With HSE06, we obtain for a nitrogen–germanium defect pair (NO–GeZr) in m-ZrO2 (in its lowest form at each charge) (remark: its two charges lie on unlike sites or axes; not checked against measurements) a CTL (+1/-1) referenced to the valence band edge, cell volume changed hydrostatically by -1.5% of 2.232 eV, a CTL (+1/-1) referenced to the valence band edge, cell volume changed hydrostatically by +1.5% of 2.214 eV, an ε(+1/-1) − E_VBM under [100] uniaxial stress at -1% strain of 2.267 eV and an ε(+1/-1) − E_VBM under [100] uniaxial stress at +1% strain of 2.169 eV.
With HSE06, we obtain for a manganese–cadmium defect pair (MnGa–CdGa) in GaN (in its lowest form at each charge) (remark: not checked against measurements) a CTL (0/-1) referenced to the valence band edge, cell volume changed hydrostatically by -1.5% of 1.372 eV, a CTL (0/-1) referenced to the valence band edge, cell volume changed hydrostatically by +1.5% of 1.287 eV, a thermodynamic transition level ε(0/-1) relative to the valence band maximum under -2% biaxial strain in the (001) plane of 1.319 eV, a thermodynamic transition level ε(0/-1) relative to the valence band maximum under +2% biaxial strain in the (001) plane of 1.155 eV, a (0/-1) charge transition level above the VBM at -1% strain under uniaxial stress along [100], most favorable defect orientation of 1.314 eV and a (0/-1) charge transition level above the VBM at +1% strain under uniaxial stress along [100], most favorable defect orientation of 1.310 eV.
With HSE06, we obtain for a vacancy–tin defect pair (VO–SnSi) in low quartz (SiO2) (in its lowest form at each charge) (remark: the supercell may bias an open shell's anisotropy; not checked against measurements) a CTL (0/-1) referenced to the valence band edge, cell volume changed hydrostatically by -1.5% of 6.410 eV, a CTL (0/-1) referenced to the valence band edge, cell volume changed hydrostatically by +1.5% of 6.359 eV, a thermodynamic transition level ε(0/-1) relative to the valence band maximum under -2% biaxial strain in the (001) plane of 6.452 eV, a thermodynamic transition level ε(0/-1) relative to the valence band maximum under +2% biaxial strain in the (001) plane of 6.305 eV, a (0/-1) charge transition level above the VBM at -1% strain under uniaxial stress along [100], most favorable defect orientation of 6.391 eV and a (0/-1) charge transition level above the VBM at +1% strain under uniaxial stress along [100], most favorable defect orientation of 6.343 eV.
With HSE06, we obtain for an iron–beryllium defect pair (FeGa–BeGa) in β-Ga2O3 (in its lowest form at each charge) (remark: the supercell may bias an open shell's anisotropy; not checked against measurements) a CTL (+1/0) referenced to the valence band edge, cell volume changed hydrostatically by -1.5% of 0.872 eV, a CTL (+1/0) referenced to the valence band edge, cell volume changed hydrostatically by +1.5% of 0.795 eV, a thermodynamic transition level ε(+1/0) relative to the valence band maximum under -2% biaxial strain in the (001) plane of 0.945 eV, a thermodynamic transition level ε(+1/0) relative to the valence band maximum under +2% biaxial strain in the (001) plane of 0.632 eV, an ε(+1/0) − E_VBM under [100] uniaxial stress at -1% strain of 0.869 eV and an ε(+1/0) − E_VBM under [100] uniaxial stress at +1% strain of 0.790 eV.